Computed values

gas-phase DEA process e⁻ + Sn(OAc) → Sn + OAc⁻ by r2SCAN-D4//ωB97X-D3(BJ) (remark: not checked against measurements; an atom's spin-orbit lowering may be too small) → thermochemical threshold energy at 0 K 0.97 eV
the gas-phase ion-pair formation e⁻ + Rh(NMe2)3 → Rh(NMe2)2⁺ + NMe2⁻ + e⁻ by ωB97M-V//ωB97X-D3(BJ) (remark: not checked against measurements; the double hybrid and the other functionals disagree; a ground state's spin is unsure; spin-contaminated) → thermochemical threshold energy at 0 K 8.57 eV
production of CF3⁻ plus CF3CHOH by dissociative attachment of a free electron to vapor-phase (CF3)2CHOH, parent molecule: hexafluoroisopropanol by B2GP-PLYP-D3(BJ)//ωB97X-D3(BJ) (remark: not checked against measurements) → thermochemical threshold energy at 0 K 2.03 eV
the gas-phase dissociative electron attachment e⁻ + AlCl3(OH2) → AlCl2(OH2) + Cl⁻ by CCSD(T)//ωB97X-D3(BJ) (remark: not checked against measurements) → thermochemical threshold energy at 0 K 1.74 eV
process TiH3Cl(g) + e⁻ → TiH3(g) + Cl⁺(g) + 2e⁻ by ωB97M-V//ωB97X-D3(BJ) (remark: not checked against measurements) → thermochemical threshold energy at 0 K 17.32 eV
the gas-phase ion-pair formation e⁻ + Mo(NtBu)2Br2 → Mo(NtBu)Br2⁻ + NtBu⁺ (rearranged) + e⁻ by B2GP-PLYP-D3(BJ)//ωB97X-D3(BJ) (remark: not checked against measurements; the double hybrid and the other functionals disagree; a ground state's spin is unsure) → thermochemical threshold energy at 0 K 9.70 eV
process SnI2(g) + e⁻ → SnI(g) + I⁺(g) + 2e⁻ by CCSD(T)//ωB97X-D3(BJ) (remark: not checked against measurements) → thermochemical threshold energy at 0 K 12.82 eV
dissociative electron attachment to gas-phase CrOF yielding O⁻ and CrF by ωB97M-V//ωB97X-D3(BJ) (remark: not checked against measurements; unsure, as CCSD(T) disagrees) → thermochemical threshold energy at 0 K 3.37 eV
gas-phase dissociative ionization e⁻ + TiCl3(NMe2) → TiCl2(NMe2) + Cl⁺ + 2 e⁻ by PBE0-D3(BJ)//ωB97X-D3(BJ) (remark: not checked against measurements) → thermochemical threshold energy at 0 K 17.04 eV
electron-impact ion-pair formation from gas-phase MoF5Cl giving MoF5⁺ and Cl⁻ by B2GP-PLYP-D3(BJ)//ωB97X-D3(BJ) (remark: not checked against measurements) → thermochemical threshold energy at 0 K 8.62 eV
the gas-phase dissociative electron attachment e⁻ + TaF4(OtBu) → TaF3(OtBu) + F⁻ by ωB97M-V//ωB97X-D3(BJ) (remark: not checked against measurements) → thermochemical threshold energy at 0 K 2.73 eV
dissociative electron attachment to gas-phase ZrBr2 yielding Br⁻ and ZrBr by CCSD(T)//ωB97X-D3(BJ) (remark: not checked against measurements; a ground state's spin is unsure) → thermochemical threshold energy at 0 K 1.52 eV
the gas-phase dissociative ionization e⁻ + MgEtCl → MgEt⁺ + Cl + 2 e⁻ by r2SCAN-D4//ωB97X-D3(BJ) (remark: not checked against measurements) → thermochemical threshold energy at 0 K 11.34 eV
the gas-phase dissociative ionization e⁻ + AlH3(OMe2) → AlH3⁺ + Me2O + 2 e⁻ by CCSD(T)//ωB97X-D3(BJ) (remark: not checked against measurements) → thermochemical threshold energy at 0 K 11.46 eV
gas-phase dissociative ionization e⁻ + PH2(NEtMe) → PH2⁺ + NEtMe + 2 e⁻ by CCSD(T)//ωB97X-D3(BJ) (remark: not checked against measurements) → thermochemical threshold energy at 0 K 12.57 eV
reaction WF4(g) + e⁻ → WF3⁺(g) + F(g) + 2e⁻ by PBE0-D3(BJ)//ωB97X-D3(BJ) (remark: not checked against measurements; a ground state's spin is unsure) → thermochemical threshold energy at 0 K 13.72 eV
gas-phase ion-pair formation e⁻ + SnMe2(SiH3) → SnMe(SiH3)⁺ (rearranged) + CH3⁻ + e⁻ by r2SCAN-D4//ωB97X-D3(BJ) (remark: not checked against measurements) → thermochemical threshold energy at 0 K 8.97 eV
gas-phase dissociative ionization e⁻ + ZnCl(NEtMe) → ZnCl⁺ + NEtMe + 2 e⁻ by PBE0-D3(BJ)//ωB97X-D3(BJ) (remark: not checked against measurements) → thermochemical threshold energy at 0 K 11.70 eV
the gas-phase dissociative electron attachment e⁻ + AsH2I → AsH2 + I⁻ by CCSD(T)//ωB97X-D3(BJ) (remark: not checked against measurements) → thermochemical threshold energy at 0 K -0.97 eV
gas-phase dissociative electron attachment e⁻ + TiMeF2 → TiMeF⁻ + F by CCSD(T)//ωB97X-D3(BJ) (remark: not checked against measurements; spin-contaminated) → thermochemical threshold energy at 0 K 5.79 eV
gas-phase dissociative electron attachment e⁻ + AlH(vinyl) → Al(vinyl) + H⁻ by PBE0-D3(BJ)//ωB97X-D3(BJ) (remark: not checked against measurements) → thermochemical threshold energy at 0 K 1.42 eV
gas-phase ion-pair formation e⁻ + Sb(vinyl)Cl2 → SbCl2⁻ + C2H3⁺ + e⁻ by PBE0-D3(BJ)//ωB97X-D3(BJ) (remark: not checked against measurements; a ground state's spin is unsure) → thermochemical threshold energy at 0 K 9.66 eV
reaction SbH2F(g) + e⁻ → SbH2⁺(g) + F(g) + 2e⁻ by CCSD(T)//ωB97X-D3(BJ) (remark: not checked against measurements) → thermochemical threshold energy at 0 K 12.96 eV
the gas-phase ion-pair formation e⁻ + InH2(NEtMe) → InH2⁻ + NEtMe⁺ (rearranged) + e⁻ by B2GP-PLYP-D3(BJ)//ωB97X-D3(BJ) (remark: not checked against measurements) → thermochemical threshold energy at 0 K 6.60 eV